Simulation summary

At the r²SCAN level, tetragonal LiZnPS4 (space group I-4) shows an energy of formation of -0.8 eV/atom. According to r2SCANh, Mg8Hg7CdZn16S32 (space group P-42m) has an energy of formation of -1.0 eV/atom.